{"formula": "CsTl₃Sn₂Cl₁₂", "sg": "P-4m2, #115", "xc": "LDA", "remark": "doubtful", "directional harmonic mean hole mass ⟨1/mh*⟩⁻¹ [m_e]": 1.737}
{"formula": "Mn₃Ge(111) slab", "sg": "Pm-3m, #221", "case": "film 4.1 angstroms in thickness", "xc": "PBE", "remark": "doubtful: it includes the strain energy of another functional's geometry", "γ_surf [J/m^2]": 1.63}
{"formula": "GeSiO₄(010) slab", "sg": "P2₁/c, #14", "case": "film 6.6 angstroms in thickness", "xc": "r2SCAN", "ionization potential [eV]": 8.91}
{"formula": "TiSnS₄", "sg": "P2/m, #10", "case": "2D slab, 2L", "xc": "rVV10", "remark": "doubtful", "density of states within about 0.2 eV of the Fermi energy [states/eV per atom]": 0.142}
{"formula": "Y₂Pt₂BiSb", "sg": "R3m, #160", "case": "Si-on-Sb substitution (Si(Sb)), 1/4 substitution", "xc": "PET-MAD-S 1.6 (machine-learned potential)", "ΔE_sub [eV]": 0.94}
{"formula": "4H-SnSe₂", "case": "2D slab, number of layers: 1", "xc": "HSE06", "electron affinity χ [eV]": 5.08, "experiment": "SnSe2 (P-3m1): electron affinity = 5.18 eV (n-type)"}
{"formula": "rhombohedral BiFeO3", "sg": "R3c", "case": "neutral O vacancy, 30-atom cell, from the pure elements", "xc": "WC", "remark": "doubtful: it includes the strain energy of another functional's geometry", "formation energy E_f [eV]": 3.68}
{"formula": "BiSbAs₂O₈", "sg": "Pm, #6", "xc": "SevenNet-l3i5 (machine-learned potential)", "E_form [eV/atom]": -1.27}